DFT results

the (221)[11̄0] Σ9 symmetric tilt grain boundary in fcc Cu (tensile loading along the GB normal, 0 K, lateral cell constrained, 40 sites, minimum in-plane width 2.5 Å, GBs 12 Å apart, E_cut = 450 eV, strain referred to the clean bicrystal length) was studied in DFT-r2SCAN, where its most-stretched Cu–Cu bond length at 0% strain equals 2.46 Å and its r_void (largest void, to the closest nucleus) at 0% applied strain equals 1.9 Å. A complex of interstitial hydrogen and silicon-site phosphorus in α-quartz SiO₂ (μ_tot(q = +2) = 0 μB, μ_tot(q = +1) = 1 μB) was studied in DFT-r2SCAN (remark: a lower electronic state was found; it has rearranged away from the named sites; one charge is never the lowest (negative U); the pair isn't bound at some charges; the carrier changes its orbital on the way; one vibration describes it poorly; such barriers missed their lab check, and real ones can be far lower), where its classical thermal barrier for hole capture from the 1D configuration-coordinate model, starting charge state +1 equals 0.48 eV. Within LAK ΔSCF on r2SCAN geometries, a Hf atom (bonded to 6 O at 1.99 to 2.63 Å; bonded to the added O; 2.5 Å into the monoclinic HfO2(010) from the electrode's outer plane) at interstitial O (1.5 Å outside the electrode's outer plane) in a stack of Mo(110)/monoclinic HfO₂(010)/Mo(110) stack (remark: atoms' shifts narrowly missed their lab check; one small model of the interface; a final state screened by an electron from the metal, up to 1 eV under the poorly screened one; the oxide's binding energies are probably too high) is found to have a Hf 4f binding energy relative to gas-phase HfF₄ (solid referenced to the Fermi level, gas to the vacuum level) of -8.67 eV. The recoil ejection of NH3 from the surface of initially bare β-Si3N4(10-10), then modified (added HF: 6.8 per nm²) (0 K, 1.32 nm² cell, kick of NH₃ as one unit along the outward surface normal, not covalently bound, N 0.69 Å beneath the topmost atom) was studied in DFT-r2SCAN, where its mean internal N-H bond length of the group before the kick equals 1.02 Å, its N-H distance at its nearest contact with the surface (before the kick) equals 2.09 Å, its initial net Bader charge of the group equals 0.05 e and its QTAIM charge of the kicked N atom prior to the kick equals -1.29 e. Within PBEsol on r2SCAN geometries, substitutional phosphorus on an tantalum site in a-Ni₅₀Ta₅₀ (site-averaged) (remark: not checked against measurements; a learned potential made the glass; only 2 sites gave a value) is found to have a ΔE_sub, reference: bulk P, bulk Ta of -1.43 eV. TS2 for Si–N bond cleavage of Si(NH₂)(OH)₂–NHSiH₃ by HF/H₃PO₄ in water, a cluster model of Si₃N₄ (3 further explicit waters, etchant at 1 mol/L, its parts already together, associative path; at this point: H transfer) was studied in B3LYP-D4/C-PCM, where its r(Si–N_leaving) equals 1.803 Å and its imaginary frequency (absolute value) equals 866 cm^-1. Within r2SCAN+rVV10, a surface Hf atom (bonded to 6 O; 0.8 Å below the adsorbate-free surface's top heavy atom) beside intact adsorbed C2H4 on clean monoclinic HfO₂(001) surface (coverage = 0.95/nm2) (remark: the surface is metastable, as it has a lower form; a bond of the surface opens) is found to have a shortest Hf–O bond of 2.03 Å and a Hf-O bond length (max) of 2.22 Å. Within r2SCAN with HSE06 band edges, Cd on Ga's site in zinc-blende GaP (F-43m) (remark: this method missed its lab check) is found to have a highest thermodynamically stable charge state of 0.00 e and a q_min (lowest stable charge state) of -1 e.